Calculated properties

Compound & Space group & Case & Method & Remark & Result \\
\hline
CaNi$_2$Si$_2$ & I4/mmm & r2SCAN lattice parameters and atomic positions & LAK + Boltzmann transport with a constant relaxation time & the same calculation in r2SCAN missed its lab check on Hall coefficients for a constant mean free path & weak-field ordinary Hall coefficient at 295 K with the magnetic field along the a axis 1.10 ×10⁻¹⁰ m³/C; ordinary weak-field Hall coefficient at 295 K with the field along the c axis (negative for electron-like carriers) 0.509 ×10⁻¹⁰ m³/C; low-field ordinary Hall constant at 295 K, averaged over field directions (positive if hole-like) 0.900 ×10⁻¹⁰ m³/C \\
Cs$_2$AgAuCl$_6$ & Fm$\bar{3}$m & r2SCAN lattice parameters and atomic positions & r²SCAN + Boltzmann transport with a constant mean free path & this method missed its lab check; without dispersion, so weakly bound layers or chains may lie too far apart; the mean Hall coefficient's sign depends on the scattering that is assumed & weak-field ordinary Hall coefficient at 295 K -4.81 ×10⁻¹⁰ m³/C \\
Zr2SbP & P63/mmc & r2SCAN structure & LAK + Boltzmann transport with a constant mean free path & the same calculation in r2SCAN missed its lab check & weak-field ordinary Hall coefficient at 295 K with the magnetic field along the a axis -14.6 ×10⁻¹⁰ m³/C; ordinary weak-field Hall coefficient at 295 K with the field along the c axis (negative for electron-like carriers) -6.50 ×10⁻¹⁰ m³/C; low-field ordinary Hall constant at 295 K, averaged over field directions (positive if hole-like) -11.9 ×10⁻¹⁰ m³/C \\
BaMg$_4$Ge$_3$ & P4/mmm & r2SCAN lattice parameters and atomic positions & PBEsol + Boltzmann transport with a constant relaxation time & the same calculation in r2SCAN missed its lab check on Hall coefficients for a constant mean free path; the mean Hall coefficient's sign depends on the scattering that is assumed & weak-field ordinary Hall coefficient at 295 K with the magnetic field along the a axis -0.183 ×10⁻¹⁰ m³/C; ordinary weak-field Hall coefficient at 295 K with the field along the c axis (negative for electron-like carriers) -12.5 ×10⁻¹⁰ m³/C; low-field ordinary Hall constant at 295 K, averaged over field directions (positive if hole-like) -4.28 ×10⁻¹⁰ m³/C \\
zirconium monoarsenide & Fm$\bar{3}$m & r2SCAN lattice parameters and atomic positions & LAK + Boltzmann transport with a constant relaxation time & the same calculation in r2SCAN missed its lab check on Hall coefficients for a constant mean free path; the lattice has imaginary phonons at 295 K in one or more functionals & weak-field ordinary Hall coefficient at 295 K -2.25 ×10⁻¹⁰ m³/C \\
Ca$_4$Rh$_3$H$_{12}$ & Im$\bar{3}$m & r2SCAN lattice parameters and atomic positions & r²SCAN+SOC + Boltzmann transport with a constant mean free path & the same calculation in r2SCAN missed its lab check; the mean Hall coefficient's sign depends on the scattering that is assumed & weak-field ordinary Hall coefficient at 295 K -0.923 ×10⁻¹⁰ m³/C \\
LuNi$_4$P$_2$ & P4$_2$/mnm & r2SCAN lattice parameters and atomic positions & PBEsol + Boltzmann transport with a constant relaxation time & the same calculation in r2SCAN missed its lab check on Hall coefficients for a constant mean free path & weak-field ordinary Hall coefficient at 295 K with the magnetic field along the a axis 4.07 ×10⁻¹⁰ m³/C; ordinary weak-field Hall coefficient at 295 K with the field along the c axis (negative for electron-like carriers) 8.59 ×10⁻¹⁰ m³/C; low-field ordinary Hall constant at 295 K, averaged over field directions (positive if hole-like) 5.58 ×10⁻¹⁰ m³/C \\
Hf$_4$Al$_3$ & P6/mmm & r2SCAN lattice parameters and atomic positions & HSE06 + Boltzmann transport with a constant mean free path & the same calculation in r2SCAN missed its lab check; the mean Hall coefficient's sign depends on the scattering that is assumed; so anisotropic that a polycrystal's value can lie far from the mean & weak-field ordinary Hall coefficient at 295 K with the magnetic field along the a axis 5.42 ×10⁻¹⁰ m³/C; ordinary weak-field Hall coefficient at 295 K with the field along the c axis (negative for electron-like carriers) -29.5 ×10⁻¹⁰ m³/C; low-field ordinary Hall constant at 295 K, averaged over field directions (positive if hole-like) -6.22 ×10⁻¹⁰ m³/C \\